{"compound": "BCl₃(ads) on Rh(211)", "method": "rev-vdW-DF2", "remark": "this method missed its lab check on binding energies", "harmonic Gibbs free energy of adsorption at 10 Pa and 200 °C [eV]": -0.57, "harmonic Gibbs free energy of adsorption at 10 Pa and 300 °C [eV]": -0.33, "harmonic Gibbs free energy of adsorption at 10 Pa and 400 °C [eV]": -0.09}